With r²SCAN+SOC, we obtain for Be2Zn3CdSe2S2Te2 (#1) an energy of mixing from Be2Zn3CdSe4Te2 and Be2Zn3CdS4Te2 in the P1 structure of 12.76 meV/atom.